Simulation summary

Compound & System & Method & Remark & Excess s-electron population in the atomic sphere over that of the same atom in the absence of the defect \\
\hline
amorphous-phase InGaZnO$_4$ & In atom (with a share of the trapped electrons; neighbours O at 2.17, 2.20, 2.22 and 2.25 Å; nearest metal In at 2.84 Å; 2.03 Å from the defect) at an O vacancy (charge 0; the missing O was bonded to 2 In, 1 Ga and 1 Zn; nearest metals In at 2.0 Å, In at 2.1 Å, Ga at 2.4 Å, Zn at 2.4 Å and In at 3.2 Å) & r²SCAN & a learned potential made the glass & 0.13 \\